1. (11-20)-oriented Mg4Pt2GaGe surface (P-6m2), 8.7 Å slab: r2SCAN average distance from each atom to its closest neighbor 2.615 angstrom, separation of the film's two opposite outermost atomic planes 6.936 angstrom, shortest interatomic distance 2.396 angstrom
2. ZrVTe4 (P2/m), free-standing 2D crystal, layer count 1: r2SCAN+D3(BJ) average distance from each atom to its closest neighbor 2.791 angstrom, distance between the outermost atomic planes 3.623 angstrom, lattice parameter a 3.800 angstrom, b-axis length 6.613 angstrom
3. (010)-oriented ZrCuGa surface (Pnma), 4.1 Å slab: r2SCAN average distance from each atom to its closest neighbor 2.626 angstrom, separation of the film's two opposite outermost atomic planes 2.504 angstrom, shortest interatomic distance 2.622 angstrom
4. (100)-oriented LiBaGaP2 surface (C2/m), 10.8 Å slab: HSE06 average distance from each atom to its closest neighbor 2.530 angstrom, separation of the film's two opposite outermost atomic planes 9.338 angstrom, shortest interatomic distance 2.265 angstrom